DFT results

When Al-site Ti (TiAl) in zinc-blende AlP is calculated with r2SCAN with HSE06 band edges (remark: less sure for a partly filled d or f shell; a charge may not be stable; this method missed its lab check), the transition level above valence band (0/-1) is 2.19 eV and the transition level below conduction band (0/-1) is 0.09 eV.